Computed values

Crystal	System	Method	Remark	Result
In-Ga-Zn oxide (amorphous, 1:3:6 metal atomic ratio)	Zn atom (bonded to 4 O; 2.47 Å from the defect) at interstitial H (charge +1; as a hydroxyl; nearest metals Zn at 2.5 Å, Zn at 2.5 Å, Zn at 2.6 Å, Ga at 3.1 Å and In at 3.6 Å)	HSE06 on r2SCAN geometries	such values missed their lab check; a learned potential made the glass; includes a lasting rearrangement of the glass; the sign means little, as η is near 1	C_Q(⁶⁷Zn) -26.5 MHz
a-Ga-Zn-O (cation ratio Ga:Zn = 1:5)	Zn atom (bonded to 4 O at 1.89 to 2.03 Å), defect-free, melt-quenched sample 6	DFT-r2SCAN	such values missed their lab check; a learned potential made the glass	C_Q(⁶⁷Zn) -21.8 MHz; electric-field-gradient (EFG) asymmetry η 0.74
a-Ga-Zn-O (cation ratio Ga:Zn = 1:2)	Zn atom (bonded to 4 O; 3.91 Å from the defect) (the lower in coupling of 2 such) at an O vacancy (charge +2; the missing O was bonded to 1 Ga and 3 Zn; nearest metals Ga at 2.1 Å, Zn at 2.3 Å, Zn at 2.4 Å, Zn at 2.5 Å and Zn at 3.2 Å)	HSE06 on r2SCAN geometries	such values missed their lab check; a learned potential made the glass	C_Q(⁶⁷Zn) -9.5 MHz
a-In-Zn-O (cation ratio In:Zn = 1:3)	Zn atom (bonded to 5 O; 3.99 Å from the defect) at interstitial H (charge -1; as H on metal; nearest metals Zn at 1.5 Å, Zn at 1.8 Å, Zn at 2.1 Å, Zn at 2.7 Å and Zn at 3.1 Å)	DFT-r2SCAN	such values missed their lab check; a learned potential made the glass; usually not the lowest form at this charge; the sign means little, as η is near 1	C_Q(⁶⁷Zn) 14.7 MHz; electric-field-gradient (EFG) asymmetry η 0.90
a-In-Zn-O (cation ratio In:Zn = 1:5)	Zn atom (bonded to 4 O; 3.35 Å from the defect) (the higher in coupling of 2 such) at an O vacancy (charge 0; the missing O was bonded to 2 In and 2 Zn; nearest metals In at 1.7 Å, Zn at 1.9 Å, Zn at 2.1 Å, In at 2.9 Å and Zn at 3.2 Å)	HSE06 on r2SCAN geometries	such values missed their lab check; a learned potential made the glass; it may ionize in a larger cell	C_Q(⁶⁷Zn) 16.1 MHz
a-Ga-Zn-O (cation ratio Ga:Zn = 1:1)	Zn atom (bonded to 4 O; 3.85 Å from the defect) at interstitial H (charge -1; as a hydroxyl; nearest metals Zn at 2.4 Å, Ga at 2.4 Å, Zn at 2.4 Å, Zn at 2.6 Å and Ga at 3.2 Å)	LAK on r2SCAN geometries	such values missed their lab check; a learned potential made the glass; metals trap two of the electrons; includes a lasting rearrangement of the glass; the sign means little, as η is near 1	C_Q(⁶⁷Zn) -20.9 MHz
amorphous In-Zn oxide (In:Zn = 1:2)	Zn atom (bonded to 3 O; to 4 O without the defect; 2.07 Å from the defect) at an O vacancy (charge +2; the missing O was bonded to 3 Zn; nearest metals Zn at 2.1 Å, Zn at 2.2 Å, Zn at 2.8 Å, Zn at 2.8 Å and Zn at 3.2 Å)	LAK on r2SCAN geometries	such values missed their lab check; a learned potential made the glass	C_Q(⁶⁷Zn) 53.0 MHz
a-Ga-Zn-O (cation ratio Ga:Zn = 2:1)	Zn atom (bonded to 4 O at 1.87 to 1.99 Å), defect-free, melt-quenched sample 8	HSE06 on r2SCAN geometries	such values missed their lab check; a learned potential made the glass; the sign means little, as η is near 1	C_Q(⁶⁷Zn) -20.6 MHz
a-In-Zn-O (cation ratio In:Zn = 2:1)	Zn atom (bonded to 5 O at 1.95 to 2.32 Å), defect-free, melt-quenched sample 7	DFT-r2SCAN	such values missed their lab check; a learned potential made the glass	C_Q(⁶⁷Zn) -10.1 MHz; electric-field-gradient (EFG) asymmetry η 0.23
a-InGaZnO4 model prepared by cooling at 3 K/ps	Zn atom (bonded to 4 O; 3.96 Å from the defect) at an O vacancy with one H 2.9 Å away (charge -1; as H on metal; the missing O was bonded to 3 In; the metals nearest to the vacant site are In at 1.9 Å, In at 1.9 Å, In at 2.0 Å, Zn at 2.9 Å and Ga at 3.5 Å)	LAK on r2SCAN geometries	such values missed their lab check; a learned potential made the glass; metals trap two of the electrons, and in HSE06 such forms are almost never as stable as charge +1; includes a lasting rearrangement of the glass	C_Q(⁶⁷Zn) 20.3 MHz
amorphous In-Ga-Zn oxide (In:Ga:Zn = 2:1:3)	Zn atom (bonded to 4 O; 3.58 Å from the defect) at interstitial H (charge +1; as a hydroxyl; nearest metals Zn at 2.4 Å, Zn at 2.5 Å, In at 2.5 Å, Ga at 2.7 Å and In at 2.7 Å)	LAK on r2SCAN geometries	such values missed their lab check; a learned potential made the glass; includes a lasting rearrangement of the glass	C_Q(⁶⁷Zn) 12.4 MHz
amorphous In-Ga-Zn oxide (In:Ga:Zn = 5:1:6)	Zn atom (bonded to 4 O at 1.93 to 2.03 Å), defect-free, quenched sample 5	HSE06 on r2SCAN geometries	such values missed their lab check; a learned potential made the glass	C_Q(⁶⁷Zn) 20.7 MHz